DFT results

Hf2CSe(11-20) slab (space group No. 160), 5.1 Å thick film / GGA-PBEsol / WF 3.74 eV
La5Cu2Bi (space group No. 140) / r²SCAN / unit-cell parameter a 8.419 angstrom / unit-cell edge length c 13.55 angstrom
ZnCdSiF8 (space group No. 8) / PET-MAD-S 1.6+D3(BJ) (machine-learned potential) / shear modulus (VRH average) 26.15 GPa / modulus of elasticity (Hill average) 71.48 GPa / maximum zone-centre phonon frequency ω_max of the modelled cell 776.0 cm^-1 / Hill-averaged Poisson ratio 0.367 / polycrystalline longitudinal sound velocity 5.054 km s⁻¹ / transverse sound velocity v_t of the polycrystalline aggregate 2.317 km s⁻¹
wakefieldite (YVO4) / PBE0 / calculated bandgap energy 5.17 eV; vs observed: band gap 3.8 eV
TaRu3Ge2(101) slab (space group No. 123), 11.4 Å thick film / GGA-PBEsol / WF 4.64 eV
Ta5Pt (space group Cmmm) / r2SCAN+D3(BJ)-ATM / calculated bandgap energy 0.00 eV
PtNi2Cu5(100) slab (space group No. 139), 3.6 Å thick film / LDA / net spin moment 0.12 μB per atom
CaH2PbO2Br2 (space group Cm) / MACE-MPA-0 (machine-learned potential) / ΔE_f -1.68 eV per atom
Cd3ZnSe4 (space group No. 215), neutral Zn self-interstitial, 32-atom simulation cell, with respect to the elemental phases / HSE (remark: doubtful: it includes the strain energy of another functional's geometry) / formation energy 2.22 eV
PtAuAgZn (space group No. 99), Fe dopant on a Pt site, 1 of 8 replaced / GGA-PBEsol / DOS within ~0.4 eV of E_F 0.358 states/eV per atom / near-E_F spin polarization -20.56 % / net spin magnetization integrated over the cell 2.882 μ_B / highest spin moment of any atom 2.873 μ_B
Sr6Se2TeS3 (space group Cm) / HSE / ΔE_f -2.22 eV per atom
rock salt ZrN, Pd dopant on a Zr site, 1 of 16 replaced / r²SCAN (remark: doubtful) / substitution energy 4.57 eV
Cs2TaVCl12 (space group No. 10) / GGA-PBEsol / ΔE_f -1.48 eV per atom
W5MoAl2 (space group No. 115) / r²SCAN / unit-cell parameter a 4.978 angstrom / unit-cell edge length c 4.946 angstrom
CsReCl6, (11-20) surface slab, around 14 Å in thickness, indices relative to the ordered structure's axes, outermost Cl exchanged for I / HSE / highest spin moment of any atom 1.435 μ_B
NbMoN (space group No. 129) / HSE / DOS within ~0.2 eV of E_F 0.247 states/eV per atom